Calculated properties

S replacing Al at the coincidence interface of RuAl(110) with O-terminated α-quartz SiO2(0001) (substituting at the Al site of greatest compression, areal density one solute per 1.26 nm², 10:6 cell matching, rotation angle 0°, SiO2 in-plane strains of 1.1% and -1%) was studied in r²SCAN (remark: not checked against measurements; an idealized interface, with no sites tried inside the SiO2; the partner has distorted; may not be fully relaxed; the host has moments that may be an artifact; the interface was relaxed in a higher electronic state), where its solute segregation energy, referenced to a substitutional site in bulk RuAl (negative values favour segregation) equals -0.76 eV.

Ti occupying Al sites at the coincidence-lattice interface of RuAl(110) against N-terminated TiN(111) (substituting at the most open Al lattice site, areal density one solute per 1.64 nm², 13:21 cell matching, rotation angle 11.3°, TiN in-plane strains of 1.7% and -1.2%) was studied in r²SCAN (remark: not checked against measurements; an idealized interface, with no sites tried inside the TiN), where its solute segregation energy, referenced to a substitutional site in bulk RuAl (negative values favour segregation) equals 0.03 eV.

Within r²SCAN, Ni substituting for Al at the Σ7 (321)[-111] symmetric tilt grain boundary in CsCl-type RuAl (substituting on the most compressed Al site, one solute atom per 1.00 nm²) (remark: not checked against measurements) is found to have a solute segregation energy, referenced to a substitutional site in bulk RuAl (negative values favour segregation) of -0.26 eV.